crystal & symmetry & system & functional & remark & E_surf [J/m2] \\
\hline
(1 1 2) ordered Mg0.5Zn0.5S surface & #115 & - & r2SCAN & - & 0.6 \\
(0 0 1) Bi5 O12 Rh2 surface & #12 & - & r2SCAN & - & 0.5 \\
(3 3 1) O4 Ti1 V2 surface & #227 & - & r2SCAN+U & - & 1.8 \\
(0 0 1) Pd2 Y3 Zn9 surface & #71 & - & r2SCAN & - & 1.3 \\
KLaTe2 & R-3m & (0001) surface & r2SCAN & - & 0.4 \\
(0 0 1) Cu2 Ge1 Hg1 S1 Se3 surface & #8 & - & r2SCAN & - & 0.3 \\
(10-11) Si5 Sr4 Zn3 surface & #194 & - & r2SCAN & - & 0.9 \\
(1 0 0) Ag1 In1 Te3 Zn1 surface & #8 & - & r2SCAN+rVV10 & may be polar & 0.5 \\
(10-10) Sb3 Sn3 Ti10 surface & #189 & - & PBEsol & - & 1.5 \\
(1 1 1) Ga5 Mg1 O8 surface & #216 & - & r2SCAN & - & 0.3 \\
(10-14) Ge2 Nb1 Ni2 Sc1 surface & #160 & ISPIN = 1 & r2SCAN & may be polar & 2.1 \\
(2 1 0) Al3 Cu1 Nb2 surface & #212 & - & r2SCAN & - & 2.4 \\